DFT results

We ran HSE06@PBE on monoclinic BaCa3O4 (space group C2/m) (-2.25% biaxial strain parallel to (010)) and found that its theoretical band gap is 4.64 eV.
When orthorhombic MgPbZnS3 (space group Imm2) is calculated with GGA-PBE, the maximum first-shell bond length around magnesium is 2.871 Å.
When monoclinic Sn2LaTaO6 (space group C2/m) is calculated with GGA-PBE (remark: doubtful: it includes the strain energy of another functional's geometry), the formation energy is -2.31 eV/atom.
When trigonal NbWS3Te (space group P3m1) (-3% biaxial strain parallel to (0001), zero out-of-plane strain) is calculated with PBE+D3(BJ), the N(E) within ~0.2 eV of E_F is 0.352 states/eV per atom and the mean biaxial stress (tension positive) is -6.951 GPa.